First-principles data

Formula & System & Functional & Remark & Log10 of the Eyring rate per bond in s⁻¹ (80 °C, 1 mol/L of etchant) \\
\hline
reaction of the F⁻ anion with Si(OSiH$_{3}$)(OH)$_{2}$–OSiH$_{3}$ (model compound for SiO$_{2}$) that cleaves the Si–O linkage in water & 6 further explicit waters, etchant at 1 mol/L, associative path & r²SCAN-D4/SMD//B3LYP-D4 & this method missed its lab check; the change with temperature is unreliable & 3.7 \\